Simulation summary

Task: estimate the DFT (PBEsol) result for monoclinic ordered Zr$_{0.6}$Hf$_{0.4}$O$_{2}$ (space group C2/m).
Answer: average of the 7 shortest interatomic distances from the Hf site 2.176 angstrom

Q: What does DFT (PBEsol) give for Hf3PtSi4 (space group Pm)?
A: The average of the 7 shortest interatomic distances from the Hf site is 2.746 angstrom.